First-principles data

* reduced-density amorphous InGaZnO4 (ρ = 5.24 g cm⁻³), O atom (bonded to 2 Ga and 1 Zn; 3.32 Å from the defect) at interstitial H (charge -1; as H on metal; nearest metals Zn at 1.8 Å, In at 1.9 Å, In at 2.8 Å, Ga at 2.8 Å and In at 3.1 Å): LAK on r2SCAN geometries (remark: such values missed their lab check; a learned potential made the glass; usually not the lowest form at this charge) ¹⁷O quadrupole coupling C_Q (eQV_zz/h) 4.72 MHz
* thiophene adsorbed on diamond(100)-(2×1), with one H on each dimer atom, coverage 0.99 per nm², intact: r2SCAN+rVV10 (remark: not checked against measurements) adsorption energy E_ads (negative = exothermic) -0.37 eV
* amorphous In-Zn mixed oxide with a molar In-to-Zn ratio of 1:1, O atom (bonded to 2 In and 2 Zn; 2.70 Å from the defect) (the higher in coupling of 2 such) at an O vacancy holding one H (charge -1; as H on metal; the missing O was bonded to 3 In and 1 Zn; nearest metals In at 1.7 Å, In at 2.3 Å, In at 2.5 Å, In at 2.5 Å and Zn at 3.5 Å): LAK on r2SCAN geometries (remark: such values missed their lab check; a learned potential made the glass; it may ionize in a larger cell; metals trap two of the electrons, and in HSE06 such forms are almost never as stable as charge +1) ¹⁷O quadrupole coupling C_Q (eQV_zz/h) -1.53 MHz
* the transition state of the gas-phase oxidative addition Ru(cymene) + NH3 → RuH(cymene)(NH2), triplet path; cymene: p-cymene: ωB97X-D3(BJ) length of the N-H bond being cleaved 1.48 angstrom, order of the breaking nitrogen-hydrogen bond from Mayer analysis 0.42, forming Ru–N bond length 2.04 angstrom, Mayer bond index for the forming Ru-N bond 0.59, forming Ru–H bond length 1.67 angstrom, Mayer bond index for the forming Ru-H bond 0.56
* reaction Mo(N(CH3)2)2* → Mo(N(CH3)2)* + N(CH3)2* on Mo/N-terminated β-Mo2N(001): RPBE//rev-vdW-DF2 (remark: the saddle has no imaginary mode on a rigid slab; an earlier saddle may be higher) intrinsic activation energy of the surface step, from the adsorbed reactant 1.30 eV
* reaction Ru(PhEt)(chd)(g) + 5 CH3CH(CH3)OH(g) → Ru(s) + 5 CH3C(CH3)O(g) + 7 C2H4(g), PhEt: ethylbenzene, chd: 1,3-cyclohexadiene: CCSD(T) with measured sublimation enthalpies enthalpy change of the reaction at 298 K 4.85 eV
* the transition state of the gas-phase abstraction MoOCl3 + H → MoOCl2 + HCl, triplet path: ωB97X-D3(BJ) length of the Mo-Cl bond being cleaved 2.29 angstrom, order of the breaking molybdenum-chlorine bond from Mayer analysis 0.92, forming H–Cl bond length 1.84 angstrom, Mayer bond index for the forming H-Cl bond 0.21
* free-standing ZrO2 slab (parent phase: polar orthorhombic Pca21, orientation: (001), cation layers: 6), polarization along the c axis, (1×2) surface cell, 1 O²⁻ added to the positive side and 1 removed from the negative side per 53 Å²: r2SCAN+rVV10 (remark: not checked against measurements) surface stress along the 5.06 Å cell edge (tensile positive) 1.14 N/m, surface stress σs perpendicular to the 5.06 Å cell vector (negative if compressive) 1.01 N/m, absolute in-plane shear surface stress parallel to the 5.06 Å cell edge 0.02 N/m
* gas-phase reaction Al(CH3)BrCl → AlCl + CH3Br: r2SCAN+rVV10//PBE0-D3(BJ) (remark: not checked against measurements) ΔH_rxn at 298 K 304.7 kJ/mol
* amorphous InGaZnO_x (In/Ga/Zn molar ratio 3/2/1), O atom (bonded to 1 In, 2 Ga and 1 Zn at 1.99 to 2.19 Å), pristine, quenched model 2: HSE06 on r2SCAN geometries (remark: such values missed their lab check; a learned potential made the glass) ¹⁷O quadrupole coupling C_Q (eQV_zz/h) 3.60 MHz
* germanium dangling bond with two Ge neighbors and one O neighbor, near the interface between Ge(001) and Al2O3, 0.3 Å into the Ge from interface 2, the lower (001) face of Ge against Al2O3, total charge 0, reaction: Ge• + H2 → Ge-H + H: LC-ωPBE (remark: one path at one site in one model; the released atom ends up bonded, not free; an end point may not be fully relaxed; not checked against measurements) energy of the final state with respect to the neutral dangling bond plus free H2 0.28 eV, ΔE_rxn (separated reactants → separated products) 1.35 eV
* O2 interstitial in amorphous In-Zn oxide with a cation ratio of In:Zn = 1:3, charge -2, as a peroxide ion, with O bonded to Zn at 1.98 Å, Zn at 2.09 Å, Zn at 2.15 Å, and O bonded to Zn at 1.91 Å, Zn at 2.08 Å: DFT (r2SCAN) (remark: a learned potential made the glass) d(O–O) 1.492 angstrom, highest harmonic frequency from a partial Hessian of the defect atoms only 847 cm^-1, average net Bader charge on that O -0.71 e
* gas-phase dissociation MoCp(OMe)2 → Mo(OMe)2 + Cp: ωB97M-V//ωB97X-D3(BJ) (remark: not checked against measurements; a ground state's spin is unsure) BDE(0 K) 3.64 eV
* the gas-phase reaction LaCp3(NH3) → LaCp3 + NH3: ωB97M(2)//PBE0-D3(BJ) (remark: not checked against measurements) bond strength as the dissociation enthalpy at T = 298 K 78.0 kJ/mol
* gas-phase silyl group transfer between Al(CH3)2Cl and SiHCl3 producing Al(SiCl3)(CH3)2 and HCl: transition-state theory with Eckart tunneling on PBE0-D3(BJ)//ωB97X-D3(BJ) (remark: not checked against measurements) log10 of the bimolecular rate constant in cm³/(molecule·s) at 100 °C (high-pressure limit) -33.4, log10 of the bimolecular rate constant in cm³/(molecule·s) at 200 °C (high-pressure limit) -29.4, log10 of the bimolecular rate constant in cm³/(molecule·s) at 300 °C (high-pressure limit) -26.8, log10 of the bimolecular rate constant in cm³/(molecule·s) at 400 °C (high-pressure limit) -25.0
* amorphous In-Ga mixed oxide with a molar In-to-Ga ratio of 3:1, O atom (bonded to 2 In and 1 Ga; 3.82 Å from the defect) at an O vacancy holding one H (charge +1; as H on metal; the missing O was bonded to 4 In; nearest metals In at 2.0 Å, In at 2.4 Å, In at 2.5 Å, In at 2.6 Å and In at 3.2 Å): HSE06 on r2SCAN geometries (remark: such values missed their lab check; a learned potential made the glass) ¹⁷O quadrupole coupling C_Q (eQV_zz/h) 3.41 MHz